Calculated properties

solid C2H4Cl6Si2 (SMILES Cl[Si](Cl)(Cl)CC[Si](Cl)(Cl)Cl) (molecular crystal, space group P21/c, 2 formula units per primitive cell) was studied in rev-vdW-DF2, where its mean Si-Cl bond length equals 2.052 Å, its mean Si-C bond length equals 1.866 Å, its shortest intermolecular Cl-Cl contact equals 3.39 Å, its shortest intermolecular Cl-Si contact equals 4.19 Å and its shortest intermolecular Cl-C contact equals 3.80 Å.